Simulation summary

Y4SnTe4 (C2/m) by MACE-MPA-0 (machine-learned potential) -> formation energy -1.31 eV atom⁻¹
Ba2SnTe5 (barium tin telluride) (Cm) by PET-MAD-S 1.6 (machine-learned potential) (remark: without LO-TO splitting) -> highest Γ-point phonon frequency 182 cm-1
intermetallic Au8Ag (I4/mmm), uniaxial strain ∥ [110]: +1%, transverse dimensions constant by HSE06 -> calculated electronic band gap 0.00 eV
strontium arsenide (P-3m1) by PET-OMat-S (machine-learned potential) (remark: doubtful: it relaxed to a cell whose proportions differ from the given one's by over 8%) -> second-order elastic constant C44 26.20 GPa, ν_VRH 0.295, longitudinal sound speed in the polycrystalline material 3.341 km s⁻¹, transverse acoustic velocity vT in polycrystalline form 1.803 km s⁻¹, Debye temperature derived from elastic moduli 184.4 K
Mg4S2SeTe (P3m1) by PBEsol -> softest optical mode frequency at q = 0 (negative if unstable) 35.01 cm-1
SnInBiTe4 (tin indium bismuth telluride), two-dimensional crystal by HSEsol (remark: doubtful) -> E_vac − E_VBM 5.46 eV
intermetallic Co2PtPd (P4/mmm), -0.5% strain applied along the [001] axis by LDA -> electronic density of states near the Fermi level (within about 0.2 eV) 1.174 states/eV per atom, spin polarization near the Fermi level -66.48 %, largest single-site spin moment (m_max) 1.845 Bohr magnetons, magnetocrystalline anisotropy energy (MAE, easy axis positive) 0.452 meV/atom, MCA energy density (+ easy axis, − easy plane) 5.815 MJ/m³, μ_orb of the most magnetic element 0.098 Bohr magnetons
Ba2CaRuSe6 (barium calcium ruthenium selenide) (I4/m), biaxially strained by +2.4% in the (001) plane by LDA -> net magnetization 0.09 μB/atom